Computed values

crystal & space group & system & functional & remark & result & experimental value \\
\hline
Cu2CaSiS4 & #121 & - & r2SCAN & - & lattice constant a 5.876 Å; lattice constant c 9.073 Å; density 3.429 g/cm³; mean distance to the nearest neighbour 2.257 Å; shortest distance from Si to its first shell of neighbours 2.127 Å; longest distance from Si to its first shell of neighbours 2.127 Å & - \\
Ga2O3 & #160 & -0.5% (0001) biaxial strain & r2SCAN & - & lattice constant a 3.135 Å; lattice constant c 17.96 Å; density 6.105 g/cm³; mean distance to the nearest neighbour 1.942 Å; shortest distance from O to its first shell of neighbours 1.811 Å; longest distance from O to its first shell of neighbours 2.065 Å & unstrained Ga2O3 (corundum, R-3c): density 6.44 g/cm³ (calculated from unit cell) \\
MgCd4S2Se3 & Imm2 & -1.5% biaxial strain in the (001) plane & r2SCAN & - & lattice constant a 4.175 Å; lattice constant b 4.183 Å; lattice constant c 30.48 Å; density 4.834 g/cm³; mean distance to the nearest neighbour 2.562 Å; shortest distance from Cd to its first shell of neighbours 2.549 Å & - \\
Li2CsCl3 & #71 & - & HSE06 & - & lattice constant a 4.520 Å; lattice constant b 5.264 Å; lattice constant c 12.45 Å; density 2.838 g/cm³; mean distance to the nearest neighbour 2.592 Å; mean distance from Cs to its 8 nearest neighbours 3.557 Å & - \\
BaI2 & #139 & - & r2SCAN+D3(BJ) & - & lattice constant a 5.843 Å; lattice constant c 8.265 Å; density 4.603 g/cm³; mean distance to the nearest neighbour 3.578 Å; mean distance from I to its 4 nearest neighbours 3.578 Å & BaI2 (C23, Pnma): density 5.15 g/cm³ \\
Al2InPAs2 & #156 & - & r2SCAN & - & lattice constant a 4.060 Å; lattice constant c 9.986 Å; density 4.072 g/cm³; mean distance to the nearest neighbour 2.444 Å; shortest distance from In to its first shell of neighbours 2.565 Å; longest distance from In to its first shell of neighbours 2.632 Å & - \\
SnTaV2 & #63 & -0.75% (001) biaxial strain & r2SCAN & - & lattice constant a 6.059 Å; lattice constant b 9.294 Å; lattice constant c 4.562 Å; density 10.38 g/cm³; mean distance to the nearest neighbour 2.653 Å; shortest distance from Ta to its first shell of neighbours 2.624 Å & - \\
Al4CN2O & #121 & at 12 GPa & r2SCAN & - & lattice constant a 4.301 Å; lattice constant c 8.804 Å; density 3.344 g/cm³; mean distance to the nearest neighbour 1.871 Å; shortest distance from O to its first shell of neighbours 1.913 Å; longest distance from O to its first shell of neighbours 1.913 Å & - \\
ordered In0.5Ga0.5Sb & #8 & - & r2SCAN & - & lattice constant a 16.63 Å; lattice constant b 4.472 Å; lattice constant c 7.755 Å; density 5.561 g/cm³; mean distance to the nearest neighbour 2.707 Å; β of the conventional cell 117.5 ° & - \\
InGa2PSb2 & P3m1 & at 4 GPa & r2SCAN & - & lattice constant a 4.178 Å; lattice constant c 10.39 Å; density 5.587 g/cm³; mean distance to the nearest neighbour 2.502 Å; shortest distance from Sb to its first shell of neighbours 2.580 Å; longest distance from Sb to its first shell of neighbours 2.744 Å & - \\
In4BiNi & #123 & - & r2SCAN & - & lattice constant a 4.431 Å; lattice constant c 7.747 Å; density 7.935 g/cm³; mean distance to the nearest neighbour 2.781 Å; mean distance from Ni to its 8 nearest neighbours 2.693 Å & - \\
ordered Cd0.5Hg0.5S & #156 & -1.2% (0001) biaxial strain & PBEsol & - & lattice constant a 4.100 Å; lattice constant c 6.827 Å; density 6.300 g/cm³; mean distance to the nearest neighbour 2.524 Å; shortest distance from S to its first shell of neighbours 2.517 Å; longest distance from S to its first shell of neighbours 2.538 Å & - \\
TaBiBa2O6 & #12 & +3% (100) biaxial strain & r2SCAN & - & lattice constant a 10.48 Å; lattice constant b 6.227 Å; lattice constant c 6.293 Å; density 7.686 g/cm³; mean distance to the nearest neighbour 2.185 Å; shortest distance from Bi to its first shell of neighbours 2.299 Å & - \\
kesterite-type SnZnCu2Se4 & - & - & r2SCAN & - & lattice constant a 5.699 Å; lattice constant c 11.38 Å; density 5.634 g/cm³; mean distance to the nearest neighbour 2.440 Å; shortest distance from Se to its first shell of neighbours 2.411 Å; longest distance from Se to its first shell of neighbours 2.584 Å & a = 5.694 Å (tetragonal), density 5.67 g/cm³ \\
Sr4Sc4In3Ga & I4mm & -1% uniaxial strain along [110] & PBEsol & - & lattice constant a 6.882 Å; lattice constant c 15.28 Å; density 4.335 g/cm³; mean distance to the nearest neighbour 3.023 Å; shortest distance from In to its first shell of neighbours 2.938 Å; longest distance from In to its first shell of neighbours 3.607 Å & - \\
ZrSrSi2O7 & #5 & -1% (001) biaxial strain & r2SCAN & - & lattice constant a 6.964 Å; lattice constant b 8.671 Å; lattice constant c 4.729 Å; density 4.096 g/cm³; mean distance to the nearest neighbour 1.731 Å; shortest distance from Zr to its first shell of neighbours 2.048 Å & - \\
SnPbSSe & #10 & uniaxially strained by -1.5% along [100] & r2SCAN & - & lattice constant a 7.238 Å; lattice constant b 4.254 Å; lattice constant c 7.405 Å; density 6.752 g/cm³; mean distance to the nearest neighbour 2.972 Å; shortest distance from Sn to its first shell of neighbours 2.952 Å & - \\
AcF2I & #164 & - & r2SCAN+D3(BJ) & - & lattice constant a 4.352 Å; lattice constant c 11.79 Å; density 6.730 g/cm³; mean distance to the nearest neighbour 2.742 Å; shortest distance from I to its first shell of neighbours 3.426 Å; longest distance from I to its first shell of neighbours 3.574 Å & - \\
CuNa2CsO2 & #139 & - & r2SCAN & - & lattice constant a 4.607 Å; lattice constant c 9.975 Å; density 4.305 g/cm³; mean distance to the nearest neighbour 2.232 Å & - \\
Sn5Ge4Si & Imm2 & at 4 GPa & r2SCAN & - & lattice constant a 4.217 Å; lattice constant b 4.220 Å; lattice constant c 29.95 Å; density 5.683 g/cm³; mean distance to the nearest neighbour 2.561 Å; shortest distance from Sn to its first shell of neighbours 2.590 Å & - \\
V5Si & #65 & at 4.5 GPa & r2SCAN & - & lattice constant a 4.046 Å; lattice constant b 12.20 Å; lattice constant c 3.097 Å; density 6.142 g/cm³; mean distance to the nearest neighbour 2.518 Å; shortest distance from V to its first shell of neighbours 2.487 Å & - \\
GeSi7 & P-4m2 & +3% biaxial strain in the (001) plane & r2SCAN & - & lattice constant a 3.984 Å; lattice constant c 10.67 Å; density 2.640 g/cm³; mean distance to the nearest neighbour 2.393 Å; shortest distance from Si to its first shell of neighbours 2.387 Å; longest distance from Si to its first shell of neighbours 2.420 Å & - \\
AlHgSBr & #156 & - & PBEsol & - & lattice constant a 3.621 Å; lattice constant c 9.454 Å; density 5.253 g/cm³; mean distance to the nearest neighbour 2.602 Å; mean distance from Br to its nearest neighbour 2.237 Å & - \\
ordered Cd0.5Zn0.5GeSb0.5P1.5 & #1 & at 8 GPa & r2SCAN & - & lattice constant a 5.545 Å; lattice constant b 5.623 Å; lattice constant c 6.632 Å; density 5.300 g/cm³; mean distance to the nearest neighbour 2.336 Å; mean distance from the Ge site to its 4 nearest neighbours 2.353 Å & - \\
ordered Rb0.5Cs0.5ZnAs & #164 & - & r2SCAN & - & lattice constant a 4.240 Å; lattice constant c 11.39 Å; density 4.672 g/cm³; mean distance to the nearest neighbour 2.883 Å & - \\
Sb2S2Te & #166 & -0.75% (0001) biaxial strain & r2SCAN+D3(BJ) & - & lattice constant a 3.989 Å; lattice constant c 28.92 Å; density 5.440 g/cm³; mean distance to the nearest neighbour 2.766 Å; shortest distance from Sb to its first shell of neighbours 2.677 Å; longest distance from Sb to its first shell of neighbours 2.677 Å & - \\
AlBP2 & #115 & uniaxially strained by -1% along [110] & r2SCAN & - & lattice constant a 3.476 Å; lattice constant c 5.221 Å; density 2.626 g/cm³; mean distance to the nearest neighbour 2.116 Å; shortest distance from Al to its first shell of neighbours 2.308 Å; longest distance from Al to its first shell of neighbours 2.308 Å & - \\
scheelite-type BaWO4 & I41/a & +1% biaxial strain in the (001) plane & r2SCAN & - & lattice constant a 5.701 Å; lattice constant c 12.55 Å; density 6.271 g/cm³; mean distance to the nearest neighbour 1.944 Å; shortest distance from Ba to its first shell of neighbours 2.741 Å; longest distance from Ba to its first shell of neighbours 2.821 Å & unstrained BaWO4 (scheelite, I41/a): a = 5.612, c = 12.706 Å; unstrained BaWO4 (tetragonal, I41/a): density 6.35 g/cm³ \\
Nb3Te2 & I4/mmm & - & r2SCAN+D3(BJ) & - & lattice constant a 3.492 Å; lattice constant c 18.26 Å; density 7.960 g/cm³; mean distance to the nearest neighbour 2.878 Å; shortest distance from Te to its first shell of neighbours 2.874 Å; longest distance from Te to its first shell of neighbours 2.983 Å & - \\
FrPtF6 & R-3m & +1% biaxial strain in the (0001) plane & r2SCAN & doubtful: two programs disagree under PBEsol & lattice constant a 5.827 Å; lattice constant c 15.69 Å; strain normal to the (0001) plane -1.005 % & - \\
BaAu2Sn2 & P21/m & - & r2SCAN & - & lattice constant a 4.880 Å; lattice constant b 4.825 Å; lattice constant c 11.18 Å; density 9.699 g/cm³; mean distance to the nearest neighbour 2.921 Å; β of the conventional cell 91.14 ° & - \\
InZn2PdBa & #44 & at 2 GPa & r2SCAN & - & lattice constant a 4.686 Å; lattice constant b 4.645 Å; lattice constant c 10.43 Å; density 7.162 g/cm³; mean distance to the nearest neighbour 2.754 Å; mean distance from the In site to its 5 nearest neighbours 2.717 Å & - \\